A 2D form of monoclinic Mo$_2$S$_7$Se$_3$W$_3$ (space group Cm, No. 8) (1 layer) was studied in rVV10, where its effective mass of electrons equals 0.46 m₀.
rhombohedral AuClCsRb (space group R3m, No. 160) was studied in vdW-DF-cx, where its effective mass of electrons equals 0.43 m₀.
Within HSE06, hexagonal B$_4$C$_4$LiNa$_3$ (space group P$\bar{6}$m2, No. 187) is found to have an effective mass of electrons of 0.29 m₀.
Mg2GeSe4 (space group I-42m) was studied in TASK, where its effective mass of electrons equals 0.84 m₀.
A 2D form of monoclinic AsSe$_2$ (space group C2/m, No. 12) (5 layers) was studied in r²SCAN+rVV10, where its effective mass of electrons equals 0.20 m₀.
Within SG4, triclinic HLi$_2$PS$_4$ (space group P1, No. 1) (remark: doubtful) is found to have an effective mass of electrons of 1.32 m₀.
Within rVV10, a 2D form of monoclinic PtSSe$_3$Zr (space group Cm, No. 8) (1 layer) is found to have an effective mass of electrons of 0.41 m₀.
LiAg2PSe4 (space group I-42m) was studied in rMGGAC (remark: doubtful), where its effective mass of electrons equals 0.28 m₀.
Cd3SSeTe (space group P63mc, hexagonal) was studied in mBEEF, where its effective mass of electrons equals 0.12 m₀.
Within r²SCAN+rVV10, monoclinic CdPbS$_4$Sn$_2$ (space group Pm, No. 6) (remark: doubtful: the gap is so narrow that the bands may be inverted) is found to have an effective mass of electrons of 0.22 m₀.
Within PBEsol, monoclinic AgBaBiSe$_3$ (space group P2$_1$/m, No. 11) is found to have an effective mass of electrons of 0.27 m₀.
RuFeP4 (space group P2/m) was studied in HSE06, where its effective mass of electrons equals 0.74 m₀.
monoclinic HgSSeZn (space group Cc, No. 9) was studied in PBEsol (remark: doubtful: the gap is so narrow that the bands may be inverted), where its effective mass of electrons equals 0.03 m₀.
CuAlF6 (space group R-3) was studied in PBEsol (remark: doubtful), where its effective mass of electrons equals 4.97 m₀.
tetragonal AlCu$_2$InTe$_4$ (space group I$\bar{4}$, No. 82) was studied in PBEsol+D3(BJ), where its effective mass of electrons equals 0.07 m₀.
Within rVV10, a 2D form of orthorhombic MoSSe (space group Pnnm, No. 58) (1 layer) is found to have an effective mass of electrons of 0.51 m₀.
rhombohedral CrGaInScO$_6$ (space group R3, No. 146) was studied in PBEsol, where its effective mass of electrons equals 0.42 m₀.
Within r²SCAN+D3(BJ), tetragonal GeS$_2$ (space group P4$_2$/nmc, No. 137) is found to have an effective mass of electrons of 0.24 m₀.
Within r²SCAN+D4, a 2D form of monoclinic Cl$_4$LiTl (space group C2/m, No. 12) (3 layers) is found to have an effective mass of electrons of 0.52 m₀.
orthorhombic Mg$_3$NiO$_4$ (space group Cmmm, No. 65) was studied in PBEsol, where its effective mass of electrons equals 1.19 m₀.
Within rVV10, tetragonal CdLiPSe$_4$ (space group I$\bar{4}$, No. 82) (remark: doubtful) is found to have an effective mass of electrons of 1.23 m₀.
Sr2P2O7 (space group C2/m) was studied in AM05, where its effective mass of electrons equals 0.48 m₀.
rhombohedral K$_2$MoO$_8$PbW (space group R3m, No. 160) was studied in r²SCAN+rVV10 (remark: doubtful), where its effective mass of electrons equals 1.69 m₀.
Within r²SCAN+D4, a 2D form of trigonal Al$_2$Mg$_2$Se$_3$Te$_2$ (space group P$\bar{3}$m1, No. 164) (1 layer) is found to have an effective mass of electrons of 0.27 m₀.